Computed values

parallel WSi$_{2}$N$_{4}$ bilayer halfway between AbBcBbA BcCaCcB and AbBcBbA CaAbAaC stacking, under 1 GPa of vertical compressive stress, atomic planes lettered upward, capitals mark anions / LDA (remark: not checked against measurements) / energy (enthalpy) relative to AbBcBbA BcCaCcB stacking: 14.39 meV per unit cell / interlayer distance between facing atomic planes: 2.972 Å
a parallel bilayer of MoSi2N4 midway between AbBcBbA BcCaCcB and AbBcBbA CaAbAaC stacking, under a vertical pressure of 4 GPa, sites lettered from the bottom, anions in capitals / HSE06-D3(BJ) on r2SCAN+rVV10 geometries (remark: not checked against measurements; sensitive to the layer spacing, which this method didn't relax) / energy (enthalpy) relative to AbBcBbA BcCaCcB stacking: 31.64 meV per unit cell